Cs2GeI2Br2 [I4/mmm]; r²SCAN+rVV10 shifted to the HSE06 gap; calculated onset–gap separation (E_onset − E_gap) 0.00 eV; direct-transition absorption onset at α = 10 × 10⁴ cm⁻¹ 2.36 eV; α_direct at λ = 589 nm 9.2 per μm; theoretical maximum power conversion efficiency of a 0.5 μm thick solar cell from direct absorption 27.8 %